* MgZnO2 (P3m1), (11-20) surface, 4.9 Å film: PW91 electron affinity 3.36 eV
* ZnGeAs2(11-20) (R3m), film thickness 8.0 Å: DFT-PBEsol electron affinity 4.68 eV [measured: ZnGeAs2 (chalcopyrite, I-42d): electron affinity 4.2 eV]
* wurtzite AlP(11-20) (P6_3mc), film thickness 3.9 Å: PBE0@PBE electron affinity 3.13 eV
* rhombohedral Bi2Se3 (R-3m), two-dimensional crystal, layer count 2: r2SCAN+D3(BJ) electron affinity 5.03 eV
* HfSSe (P3m1), two-dimensional crystal, 1-layer-thick film: PBE+D3(BJ) electron affinity 5.00 eV
* Sn3Se2S4 (P-1), two-dimensional crystal, layer count 2: HSE06@PBE electron affinity 4.96 eV
* In3P2As(11-20) (P3m1), film thickness 4.3 Å: PBE+D3(BJ) electron affinity 3.34 eV
* AlGaCl6, Pb substituting for Ga in a sheet, 1 in 4: PBE+D3 electron affinity 6.55 eV
* ordered Bi2S1.5Te1.5 (Cm), two-dimensional crystal, 1-layer-thick film: PBE+D3(BJ) (remark: doubtful) electron affinity 4.27 eV
* ScZnInO4 (R3m), (11-20) surface, 3.4 Å film: DFT-PBEsol electron affinity 3.65 eV
* Al3P2As(11-20) (P3m1), film thickness 9.8 Å: DFT-PBEsol electron affinity 4.76 eV
* 4H-SiC(10-10) (P6_3mc), d_slab = 10.7 Å, hydrogen termination: WC electron affinity 2.49 eV
* ordered CdS0.6Se0.4(11-20) (R3m), film thickness 6.4 Å: DFT-PBE electron affinity 4.18 eV
* CdZn2S2Se(100) (Imm2), film thickness 6.0 Å: HSE06@PBE electron affinity 3.68 eV
* ordered In0.8Ga0.2P(100) (Imm2), film thickness 4.1 Å: DFT-PBEsol electron affinity 3.73 eV
* GaAl2AsSb2(100) (Imm2), film thickness 8.5 Å: PBE+D3(BJ) electron affinity 4.09 eV